Simulation summary

crystal & space group & theory & remark & mixing energy relative to Hf2Pt5NiSi8 and V2Pt5NiSi8 in the Pm structure [meV per atom] \\
\hline
monoclinic HfVPt5NiSi8 & Pm & revTPSS & doubtful: it includes the strain energy of another functional's geometry & -20.70 \\